HSE06-D3(BJ)//r²SCAN+rVV10 with a ωB97M-V cluster correction run on Si(111), with one Cl on each top Si atom, etch step (*Si)2SiCl2 + Cl(g) → (*Si)SiCl3 + *Si• (Cl• breaking the Si-Si back bond; once the site has reacted with 1 Cl2), 1.15 nm² cell (remark: r2SCAN+rVV10 missed its lab check on barriers; an adsorbed atom starts beneath the surface; includes the strain of a crowded layer; semilocal DFT tends to lower or remove radicals' barriers) finished: energy barrier from the adsorbed state = 0.57 eV
r²SCAN+rVV10 run on SiO2(101) surface in the α-cristobalite phase with a silanol number of 4.9 OH/nm² (single silanols), etch step (*O)ZrF3 + HF(g) → *OH + ZrF4(g) (HF breaking the last Zr-O back bond; once the site has reacted with 2 HF; Zr in place of the reacting Si atom; the site also has a dative bond to *OH), 1.63 nm² surface cell (remark: this method missed its lab check on barriers; the saddle may be that of another motion) finished: activation energy E_a with respect to the adsorbed reactant state = 0.64 eV, ΔE‡ measured from the separated reactants = 0.04 eV, activation barrier in the backward direction from an intermediate = 0.89 eV, max(E_later − E_earlier) over all pairs of states on the reaction pathway, desorption included = 1.76 eV
r²SCAN+rVV10 run on H-terminated Ge(001)-(2×1) except at the reaction site, reaction Si3H8(g) → Si3H7* + H* (dissociative adsorption) at the two atoms of one dimer (bare Ge and bare Ge), 2.56 nm² surface cell (remark: this method missed its lab check on barriers) finished: energy barrier measured from the adsorbed state = 0.39 eV, apparent barrier referenced to separated reactants = -0.20 eV, reverse reaction barrier = 1.79 eV, overall reaction barrier, maximum energy rise from any state to a subsequent state = 0.39 eV